{"formula": "SnZrSSe3", "sg": "No. 156", "case": "+2.4% (0001) biaxial strain", "xc": "GW (G₀W₀@PBE)", "computed smallest direct gap [eV]": 1.730}